| crystal | symmetry | functional | remark | result |
|---|---|---|---|---|
| CHg2Ti2 | P-3m1, no. 164 | GGA-PBEsol | - | theoretical density 10.78 g cm⁻³; electronic DOS g(EF) 0.42 per eV per atom |
| LaO4Rb5 | Pmmn, no. 59 | r²SCAN | - | mean atomic volume 26.4 A^3/atom |
| BaMg3S4 | Pm, no. 6 | r²SCAN | - | calculated bandgap 2.70 eV |
| ClInSeSn | Cmcm, no. 63 | r2SCAN, averaged at 300 K | - | mean hole effective mass mh* 0.19 m0 |
| CuMg4Tl5 | P4/m, no. 83 | GGA-PBEsol | - | theoretical density 8.47 g cm⁻³; electronic DOS g(EF) 0.40 per eV per atom |
| N2SrTi | P4/nmm, no. 129 | r²SCAN | - | mean atomic volume 14.6 A^3/atom |
| Ga2MgS2Te2 | R-3m, no. 166 | r2SCAN+rVV10 | - | electron effective mass 0.35 m0 |
| HgO4U | Cmmm, no. 65 | r²SCAN | - | mean atomic volume 15.5 A^3/atom |
| AuGaO3 | Pmma | r2SCAN+rVV10 | - | static dielectric constant 9.7 |
| AlO4Sb | I4_1md, no. 109 | r²SCAN | - | theoretical density 5.76 g cm⁻³; formation energy ΔEcp relative to the most competing phases -110 meV per atom; cohesive energy 5.23 eV atom⁻¹ |
| Tm2GeI2 | R-3m | vdW-DF-cx | - | energy gain from the polar distortion 0.0 meV per atom; polarization switching barrier 0.0 meV per atom |
| AlC2LiN4 | P2/m, no. 10 | r2SCAN+rVV10 | - | calculated bandgap 2.10 eV |
| CsLuBeTe3 | Cmcm | r2SCAN+rVV10 with independent particles and r2SCAN+rVV10's gap, where absorption reaches 1 per μm | by direct transitions alone, 0.13 eV above the indirect gap | E(α = 1 μm⁻¹) 1.76 eV |
| AsSeSn2 | P4/mmm, no. 123 | isotropic Eliashberg theory in PBEsol | - | superconducting critical temperature Tc from the isotropic Eliashberg equations 8.3 K |
| B6Lu4O15 | R3, no. 146 | r²SCAN | - | static dielectric constant 7.3 |
| Ir2Li3 | R-3m, no. 166 | r²SCAN | - | calculated bandgap 0.00 eV |
| Ag2ClGaS2 | Cmc2_1, no. 36 | DD-r2SCANH with spin-orbit coupling | - | calculated bandgap 2.72 eV |
| AgHf2 | I4/mmm, no. 139 | r²SCAN | - | mean atomic volume 20.4 A^3/atom |
| BiMg3Pd2 | P4/mmm, no. 123 | r²SCAN | - | total magnetic moment per atom 0.00 μB/atom |
| InSr | Pm-3m, no. 221 | r²SCAN | - | formation enthalpy -0.54 eV atom⁻¹ |
| NbOs3 | Pm-3m | isotropic Eliashberg theory in PBEsol | - | superconducting critical temperature Tc from the isotropic Eliashberg equations 8.1 K |
| KSe2Ta | P6_3/mmc, no. 194 | r²SCAN | - | mean atomic volume 22.6 A^3/atom |
| MgGaCl3 | R3m | G0W0@r2SCAN | - | lowest direct QP gap from one-shot GW starting from r2SCAN 6.48 eV; energy difference between the lowest direct and fundamental quasiparticle gaps (G₀W₀, r²SCAN starting point) 0.00 eV |
| CsRaSn4 | F-43m, no. 216 | r2SCAN, from the optical spectrum | - | Drude plasma frequency 5.55 eV |